| Crystal | Space group | Theory | Result |
|---|---|---|---|
| Cr3NiSi4 | R3, No. 146 | DFT-r2SCAN | volume 12.0 Å³ per atom |
| Mo2S7 | P3, No. 143 | r²SCAN+rVV10 | magnetic moment 0.00 μB per atom |
| Y4O5 | P-3m1, No. 164 | DFT-r2SCAN | formation energy -3.53 eV per atom |
| Cs3InBi2 | Ibam, No. 72 | r²SCAN+rVV10 | formation energy -0.54 eV per atom |